First-principles data

Compound; System; Method; Remark; Electronic reaction energy [eV]; Reaction free energy with each gas at 1 bar (200 °C) [eV]; Reaction free energy with each gas at 1 bar (300 °C) [eV]; Reaction free energy with each gas at 1 bar (400 °C) [eV]
reaction MoCl5(g) + 5/2 chd(g) → Mo(s) + 5/2 C6H6(g) + 5 HCl(g); chd: 1,3-cyclohexadiene; rev-vdW-DF2; this method missed its lab check, putting depositions too far uphill; 0.20; -2.65; -3.14; -3.64